Simulation summary

crystal; space group; case; theory; surface energy γ [J/m^2]
platinum nickel germanide (PtNiGe); Pmmn; (010) face, film 11.0 angstroms in thickness; PET-MAD-S 1.6 (machine-learned potential); 1.71
scandium aluminum nitride (Sc2AlN3); I4/mmm; (001) face, film 19.5 angstroms in thickness; PET-OMAD-S (machine-learned potential); 1.07